Computed values

At the HSE06 level, Ni substituting for Cu in YCuW2O8 in P2/c (1 in 4) (remark: doubtful: it includes the strain energy of another functional's geometry) shows an energy of substitution of -0.23 eV.

At the r²SCAN+rVV10 level, a cobalt dopant on a germanium site (site 1 of 2) in alpha-Ge3N4 (site fraction 1/12) (remark: doubtful: it includes the strain energy of another functional's geometry) shows an energy of substitution of 3.09 eV.

According to r2SCAN, a silicon dopant on a gallium site in Sn3GaLa4 in No. 25 (site fraction 1/4) has an energy of substitution of 0.01 eV.

At the r²SCAN+D3(BJ)-ATM level, Y substituting for Ta in wolframite InTaO4 in P2/c (1 in 4) shows an energy of substitution of 4.45 eV.

According to HSE06, a tin dopant on a germanium site in Sc5Ge2Te2 in No. 64 (site fraction 1/8) has an energy of substitution of 0.68 eV.

According to optB88-vdW, an iodine dopant on a tellurium site in Sb2Se2Te in No. 166 (site fraction 1/7) (remark: doubtful: it includes the strain energy of another functional's geometry) has an energy of substitution of -0.28 eV.

According to r²SCAN+SOC, a molybdenum dopant on an yttrium site in YB4 in No. 127 (site fraction 1/8) has an energy of substitution of 5.20 eV.

According to TM, Fe substituting for Cd in chalcopyrite CdGeP2 in I-42d (1 in 8) (remark: doubtful: it includes the strain energy of another functional's geometry) has an energy of substitution of 0.93 eV.